DFT results

rhombohedral Ni2Pd2Zn3 in R-3m, no. 166 by DFT-r2SCAN -> interband ε2 at 3 eV 10, interband ε2 at 5 eV 5.8
tetragonal PrIrIn5 in P4/mmm, no. 123 by DFT-r2SCAN -> interband ε2 at 3 eV 15, interband ε2 at 5 eV 7.4
tetragonal FeRh6Cu in P4/mmm, no. 123 by DFT-r2SCAN -> interband ε2 at 0.5 eV 138, interband ε2 at 0.75 eV 98, interband ε2 at 1 eV 89, interband ε2 at 1.25 eV 58, interband ε2 at 1.5 eV 48, interband ε2 at 2 eV 31
YMg5Rh in Cmcm by DFT-r2SCAN -> interband ε2 at 0.5 eV 116, interband ε2 at 0.75 eV 77, interband ε2 at 1 eV 49, interband ε2 at 1.25 eV 35, interband ε2 at 1.5 eV 23, interband ε2 at 2 eV 15
trigonal RbCd2F6 in P-31m, no. 162 by DFT-r2SCAN -> interband ε2 at 3 eV 0.01, interband ε2 at 5 eV 0.04
hexagonal Ca3Sn in P63/mmc, no. 194 by DFT-r2SCAN -> interband ε2 at 3 eV 9.0, interband ε2 at 5 eV 5.3
tetragonal SrLa4Al5 in P4/mmm, no. 123 by DFT-r2SCAN -> interband ε2 at 0.5 eV 32, interband ε2 at 0.75 eV 26, interband ε2 at 1 eV 32, interband ε2 at 1.25 eV 43, interband ε2 at 1.5 eV 38, interband ε2 at 2 eV 22
orthorhombic Y3Pt2Ge3 in Cmcm, no. 63 by DFT-r2SCAN -> interband ε2 at 0.5 eV 25, interband ε2 at 0.75 eV 24, interband ε2 at 1 eV 31, interband ε2 at 1.25 eV 23, interband ε2 at 1.5 eV 16, interband ε2 at 2 eV 18
RhPdPtSn in F-43m by DFT-r2SCAN -> interband ε2 at 3 eV 9.9, interband ε2 at 5 eV 8.1
Pd2Au3Al2 in C2/m by DFT-r2SCAN -> interband ε2 at 3 eV 8.6, interband ε2 at 5 eV 5.7
tetragonal NaSr2 in I4/mmm, no. 139 by DFT-r2SCAN -> interband ε2 at 3 eV 1.5, interband ε2 at 5 eV 1.4
rhombohedral Au2SbAs in R-3m, no. 166 by DFT-r2SCAN -> interband ε2 at 3 eV 9.8, interband ε2 at 5 eV 4.1
rhombohedral Zr6OS in R-3, no. 148 by DFT-r2SCAN -> interband ε2 at 3 eV 15, interband ε2 at 5 eV 7.4
orthorhombic Ca2CuIrN2 in Pmmm, no. 47 by DFT-r2SCAN -> interband ε2 at 3 eV 8.0, interband ε2 at 5 eV 3.6
cubic ScRuAl3 in Pm-3m, no. 221 by DFT-r2SCAN -> interband ε2 at 0.5 eV 31, interband ε2 at 0.75 eV 17, interband ε2 at 1 eV 16, interband ε2 at 1.25 eV 16, interband ε2 at 1.5 eV 21, interband ε2 at 2 eV 21
CaC6 in P63/mmc by DFT-r2SCAN -> interband ε2 at 3 eV 1.6, interband ε2 at 5 eV 2.2